Simulation summary

* Cu2HfTe2Se [C2/m]: DFT-r2SCAN electron mass (along b) 0.22 m_e, electron mass (at 27° from the normal to the ab plane) 0.84 m_e, electron mass (at 9° from [10−1]) 2.1 m_e
* Li6B4O9 [P21/c]: DFT-r2SCAN electron mass (at 2° from a) 0.43 m_e, electron mass (along b) 0.76 m_e, electron mass (at 2° from the normal to the ab plane) 1.1 m_e
* CsRb2GaAs2 [Ibam]: r²SCAN+rVV10 electron mass (along a) 0.18 m_e, electron mass (along b) 0.19 m_e, electron mass (along c) 0.20 m_e
* Na2KCl3 [No. 164]: DFT-r2SCAN electron mass (in the ab plane) 0.44 m_e, electron mass (along c) 0.43 m_e